First-principles data

MoSeTe (space group R3m, #160) by GLLB-SC -> theoretical band-gap energy 0.92 eV
Cd2TiSnO6 (space group R3, #146), +2% biaxial strain in the (0001) plane by HSE -> theoretical band-gap energy 3.58 eV